bare RuO2(110), ordered monolayer of the amine C4H11N (R-NH2 → RNH2*, R = butyl), 5.1 molecules per nm², 2 per cell
functional: optB88-vdW on rev-vdW-DF2 geometries
remark: this kind of calculation missed its lab check; r2SCAN+rVV10's magnetism here may be an artefact; such changes were mostly too negative; noisy by about 0.05 eV; without spin, though the layer may be magnetic
ΔΦ: -2.83 eV

clean gold (111) surface, ordered monolayer of the carboxylic acid C12H24O3 (R-COOH → RCOO* + ½ H2, R = 11-hydroxyundecyl), 4.58 × 10¹⁴ molecules/cm², 1 per cell
functional: BEEF-vdW on rev-vdW-DF2 geometries
remark: this kind of calculation missed its lab check; such changes were mostly too negative; without the herringbone reconstruction
ΔΦ: -0.25 eV

bare Ni(111), ordered monolayer of the phosphonic acid C12H27O3P (R-PO(OH)2 → RPO3H* + ½ H2, R = dodecyl), 3.21 molecules per nm², 1 per cell
functional: r2SCAN+rVV10 on rev-vdW-DF2 geometries
remark: this kind of calculation missed its lab check; such changes were mostly too negative
ΔΦ: -0.91 eV

clean tungsten (110) surface, ordered monolayer of the carboxylic acid C7H5F9O2 (R-COOH → RCOO* + ½ H2, R = 1H,1H,2H,2H-perfluorohexyl), 3.54 × 10¹⁴ molecules/cm², 1 per cell
functional: optB88-vdW on rev-vdW-DF2 geometries
remark: this kind of calculation missed its lab check; such changes were mostly too negative; noisy by about 0.05 eV; a carboxylate has bent over, and binds through its carbon too
ΔΦ: 0.87 eV